Calculated properties

Task: estimate the r²SCAN+rVV10 result for a-Si57N17H26 (ρ = 2.243 g/cm³) (remark: a learned potential made the glass).
Answer: specific heat capacity in the harmonic approximation at 500 K 1.03 J g⁻¹ K⁻¹ and specific heat capacity in the harmonic approximation at 600 K 1.09 J g⁻¹ K⁻¹

Task: estimate the r²SCAN+rVV10 result for amorphous 93.6TiO2-6.4Ta2O5 (mol%) (remark: a learned potential made the glass).
Answer: specific heat capacity in the harmonic approximation at 500 K 0.690 J g⁻¹ K⁻¹ and specific heat capacity in the harmonic approximation at 600 K 0.717 J g⁻¹ K⁻¹

Task: estimate the r²SCAN+rVV10 result for a-Si0.63Ca0.37O0.621N0.673 (remark: a learned potential made the glass).
Answer: specific heat capacity in the harmonic approximation at 100 K 0.245 J g⁻¹ K⁻¹, specific heat capacity in the harmonic approximation at 150 K 0.396 J g⁻¹ K⁻¹, specific heat capacity in the harmonic approximation at 200 K 0.521 J g⁻¹ K⁻¹, specific heat capacity in the harmonic approximation at 250 K 0.623 J g⁻¹ K⁻¹, specific heat capacity in the harmonic approximation at room temperature 0.705 J g⁻¹ K⁻¹ and specific heat capacity in the harmonic approximation at 400 K 0.825 J g⁻¹ K⁻¹

Q: What does r²SCAN+rVV10 give for amorphous 60ZnO-20SiO2-20WO3 (mol%) (remark: a learned potential made the glass)?
A: The specific heat capacity in the harmonic approximation at 500 K is 0.525 J g⁻¹ K⁻¹ and the specific heat capacity in the harmonic approximation at 600 K is 0.546 J g⁻¹ K⁻¹.

Q: What does r²SCAN+rVV10 give for amorphous Ti74Ba26 oxide (remark: a learned potential made the glass)?
A: The specific heat capacity in the harmonic approximation at 500 K is 0.614 J g⁻¹ K⁻¹ and the specific heat capacity in the harmonic approximation at 600 K is 0.635 J g⁻¹ K⁻¹.

Task: estimate the r²SCAN+rVV10 result for amorphous Ge20Ag19Te61 (remark: a learned potential made the glass).
Answer: specific heat capacity in the harmonic approximation at 100 K 0.182 J g⁻¹ K⁻¹, specific heat capacity in the harmonic approximation at 150 K 0.201 J g⁻¹ K⁻¹, specific heat capacity in the harmonic approximation at 200 K 0.209 J g⁻¹ K⁻¹, specific heat capacity in the harmonic approximation at 250 K 0.213 J g⁻¹ K⁻¹, specific heat capacity in the harmonic approximation at room temperature 0.216 J g⁻¹ K⁻¹ and specific heat capacity in the harmonic approximation at 400 K 0.218 J g⁻¹ K⁻¹

Q: What does r²SCAN+rVV10 give for a-Sb32Ag5Se63 (remark: a learned potential made the glass)?
A: The specific heat capacity in the harmonic approximation at 500 K is 0.262 J g⁻¹ K⁻¹ and the specific heat capacity in the harmonic approximation at 600 K is 0.263 J g⁻¹ K⁻¹.

Q: What does r²SCAN+rVV10 give for amorphous 70ZrO2-30SiO2 (mol%) (remark: a learned potential made the glass)?
A: The specific heat capacity in the harmonic approximation at 100 K is 0.192 J g⁻¹ K⁻¹, the specific heat capacity in the harmonic approximation at 150 K is 0.302 J g⁻¹ K⁻¹, the specific heat capacity in the harmonic approximation at 200 K is 0.389 J g⁻¹ K⁻¹, the specific heat capacity in the harmonic approximation at 250 K is 0.456 J g⁻¹ K⁻¹, the specific heat capacity in the harmonic approximation at room temperature is 0.506 J g⁻¹ K⁻¹ and the specific heat capacity in the harmonic approximation at 400 K is 0.575 J g⁻¹ K⁻¹.